Computed values

NiAg2Al5 (R3m), (11-20) surface, 4.3 Å film by PET-OMat-S (machine-learned potential) (remark: doubtful: the cells may differ in a second way, such as a distortion that only some of them made, so their differences needn't come from the stated change) → specific surface energy 0.98 J/m^2
Sr4BiTe2Br (I4/mmm), (100) surface, 9.9 Å film by AM05 → E_vac − E_CBM 1.80 eV
copper bismuth oxide (CuBiO₃), film, in (001) orientation,, with a thickness of about 13 Å, orientation given in the ordered crystal's own axes by HSEsol+SOC → VBM depth below vacuum 6.32 eV
calcium cobalt platinum nitride (Ca₂CoPtN) (P4/mmm), neutral Co on the Pt site (Co_Pt), 30 atoms/cell by r²SCAN+rVV10 (remark: doubtful: the cells may be in different spin or electronic states, so their differences needn't come from the stated change) → electronic density of states near the Fermi level (within about 0.4 eV) 0.359 states/eV per atom
Ba2InO3F (P4/nmm), (100) surface, 4.2 Å film by HSE06 hybrid DFT → VBM depth below vacuum 5.42 eV
TiSi₂C₃ (P3m1) by GGA-PBEsol → enthalpy of formation -0.14 eV atom⁻¹
palladium gold silicide (Pd₂AuSi₄) (R-3m) by PET-OMAD-S (machine-learned potential) → V/N 16.1 Å3/atom
sodium magnesium aluminum selenide (NaMg₂AlSe₄) (I-42m), (100) facet, film thickness 15.7 Å by GGA-PBEsol → E_vac − E_CBM 4.17 eV